ordered Sn1.5Ge3.5Pb [Cm, No. 8] by PET-OMAD-S (machine-learned potential) -> lowest Γ-point phonon frequency excluding acoustic modes (imaginary reported as negative) 20.25 cm⁻¹
FrRb2Ag3Sb2 [R-3m, No. 166] by PET-MAD-S 1.6 (machine-learned potential) -> lowest Γ-point phonon frequency excluding acoustic modes (imaginary reported as negative) 31.81 cm⁻¹
Ga2PAs [P-4m2], on the lattice of In2PAs by PBEsol+D3(BJ) -> lowest Γ-point phonon frequency excluding acoustic modes (imaginary reported as negative) 91.85 cm⁻¹
Hf2FeIr2CoGa2 [P-4m2, No. 115] by MACE-MPA-0 (machine-learned potential) -> lowest Γ-point phonon frequency excluding acoustic modes (imaginary reported as negative) 84.88 cm⁻¹
Ti2RuC [P6_3/mmc, No. 194] by r²SCAN -> lowest Γ-point phonon frequency excluding acoustic modes (imaginary reported as negative) 50.71 cm⁻¹
ordered ScGa0.5Al1.5 [R-3m, No. 166] by HSE03 -> lowest Γ-point phonon frequency excluding acoustic modes (imaginary reported as negative) 116.3 cm⁻¹
Fe2CoPtNi2 [P4mm, No. 99] by PET-OMat-S (machine-learned potential) -> lowest Γ-point phonon frequency excluding acoustic modes (imaginary reported as negative) 75.82 cm⁻¹
RhNi4 [I4/mmm, No. 139] by rVV10 -> lowest Γ-point phonon frequency excluding acoustic modes (imaginary reported as negative) 112.2 cm⁻¹
C12H4F4Cl2O2 [P-1, No. 2] by rVV10 -> lowest Γ-point phonon frequency excluding acoustic modes (imaginary reported as negative) 34.62 cm⁻¹
LaMnNP [P4/nmm, No. 129] by DFT-LDA (remark: doubtful) -> lowest Γ-point phonon frequency excluding acoustic modes (imaginary reported as negative) 116.2 cm⁻¹
V6MoFe [Cmmm] by MACE-MPA-0 (machine-learned potential) -> lowest Γ-point phonon frequency excluding acoustic modes (imaginary reported as negative) 172.6 cm⁻¹
BaPbZr2O6 [Amm2, No. 38] by MACE-MPA-0 (machine-learned potential) -> lowest Γ-point phonon frequency excluding acoustic modes (imaginary reported as negative) -37.04 cm⁻¹